HSE06 gives CsTlBr2 [R-3m] a calculated widest band gap in the vicinity of the Fermi level of 4.183 eV and a calculated HOMO-LUMO gap of 4.183 eV.
HSE06 gives a N-on-S substitution (N_S) (next to 3 Mo) in WMoS₂Te₂ [R3m, rhombohedral] (sublattice concentration 1/8) (remark: doubtful: it includes the strain energy of another functional's geometry) an energy of substitution of 1.9 eV.